{"formula": "a shorted capacitor of polar (Pca21) Hf0.5Zr0.5O2 (001) between Ti-ended TiN(111) electrodes", "case": "8 cation planes thick, ordered alloy, rock-salt TiN strained to fit the film, abrupt single-domain model, polarization counted from cubic fluorite, with W in place of the metal of the electrode's first plane at its top interface, polarized toward the top interface, at the interface that the polarization points away from", "xc": "r2SCAN+rVV10", "remark": "not checked against measurements", "areal density of contacts from the film's O to the electrode's Ti [per nm²]": 22.7, "shortest length of contacts from the film's O to the electrode's Ti [Å]": 2.08, "mean length of contacts from the film's O to the electrode's Ti [Å]": 2.15, "areal density of contacts from the film's Zr to the electrode's Ti [per nm²]": 13.9, "shortest length of contacts from the film's Zr to the electrode's Ti [Å]": 2.93, "mean length of contacts from the film's Zr to the electrode's Ti [Å]": 3.49}